Calculated properties

PBE against the same structure gives ZrOS (R-3m) (compare: structure) an energy in PBE above the lower structure in its try's report of 57 meV per atom.